Calculated properties

TaNiGa (space group P-62m, #189); r2SCAN; a-axis lattice constant 6.293 angstrom; lattice parameter c 3.687 angstrom; calculated density 12.19 g cm⁻³; mean nearest-neighbour (NN) spacing 2.465 angstrom; shortest interatomic contact 2.387 angstrom
Y5As3 (space group P63/mcm), Hf substituting for Y (15-fold site), 1 in 20; r2SCAN; a-axis lattice constant 8.477 angstrom; lattice parameter c 6.078 angstrom; mean dopant-site bond length (CN = 15) 3.401 angstrom; change in cell volume per atom -1.403 %
Al5N3O3 (space group Pmm2, #25), point defect F_O (2-fold site), 1 out of 12; r2SCAN; a-axis lattice constant 3.066 angstrom; unit-cell parameter b 9.308 angstrom; lattice parameter c 4.372 angstrom; mean dopant-site bond length (CN = 2) 1.776 angstrom; change in cell volume per atom 0.573 %
K2CdCl4 (space group C2/m, #12), point defect Br_Cl (next to 2 Cd), 1 out of 16; r2SCAN; a-axis lattice constant 13.16 angstrom; unit-cell parameter b 4.046 angstrom; lattice parameter c 8.283 angstrom; mean dopant-site bond length (CN = 2) 2.802 angstrom; change in cell volume per atom 1.686 %
MnCo2Ge (space group Fm-3m), Ga substituting for Ge, 1 in 8; r2SCAN; a-axis lattice constant 5.683 angstrom; mean dopant-site bond length (CN = 8) 2.480 angstrom; change in cell volume per atom -0.106 %
rock-salt ScS (space group Fm-3m), Li substituting for Sc, 6.25% Li; r2SCAN; a-axis lattice constant 5.214 angstrom; mean dopant-site bond length (CN = 6) 2.585 angstrom; change in cell volume per atom -0.178 %
CaZnSi (space group P63/mmc, #194); r2SCAN; a-axis lattice constant 4.195 angstrom; lattice parameter c 8.284 angstrom; calculated density 3.513 g cm⁻³; mean nearest-neighbour (NN) spacing 2.677 angstrom; shortest interatomic contact 2.422 angstrom
CuSn2Sb3 (space group Cc), Ge substituting for Sn (site 2 of 2), 1 in 12; r2SCAN; a-axis lattice constant 7.730 angstrom; unit-cell parameter b 13.38 angstrom; lattice parameter c 7.735 angstrom; mean dopant-site bond length (CN = 4) 2.713 angstrom; change in cell volume per atom -1.069 %
tellurium(IV) oxide (TeO2) (space group P212121, #19), point defect Ni_Te, 12.5% Ni doping; r2SCAN; a-axis lattice constant 4.267 angstrom; unit-cell parameter b 5.149 angstrom; lattice parameter c 8.536 angstrom; mean dopant-site bond length (CN = 4) 1.960 angstrom; change in cell volume per atom -0.623 %
δ-AuSn (space group P63/mmc); r2SCAN; a-axis lattice constant 4.358 angstrom; lattice parameter c 5.593 angstrom; vs expt.: a = 4.328, c = 5.523 Å (hexagonal)
K2ScBiTe4 (space group P2/m, #10), point defect Pb_Bi, 1 out of 4; r2SCAN; a-axis lattice constant 7.749 angstrom; unit-cell parameter b 4.430 angstrom; lattice parameter c 8.555 angstrom; mean dopant-site bond length (CN = 6) 3.174 angstrom; change in cell volume per atom 0.158 %
4H hexagonal metallic silver, point defect Nb_Ag (site 1 of 2), 1 out of 36; r2SCAN; a-axis lattice constant 2.910 angstrom; lattice parameter c 9.459 angstrom; mean dopant-site bond length (CN = 12) 2.896 angstrom; change in cell volume per atom 0.127 %